r²SCAN ΔSCF on r²SCAN+rVV10 geometries gives a surface Cu atom (bonded to 9 Cu, and to Cl of the adsorbate; level with the adsorbate-free surface's top heavy atom; one of 6 alike) beside reacted SOCl2 (split into OS (on Cu) and 2 × Cl (on Cu)) on bare Cu(111) (coverage 1.14 per nm²) (remark: other products may be lower) a core-level Cu 2p3/2 binding energy (from the Fermi level, calibrated to one measured line) of 932.63 eV, a core-level Cu 2p3/2 binding-energy shift (relative to the substrate's own line) of -0.18 eV, an initial-state part of the Cu 2p3/2 shift (relative to the substrate's own line) of -0.37 eV and a final-state (screening) part of the Cu 2p3/2 shift (relative to the substrate's own line) of 0.19 eV.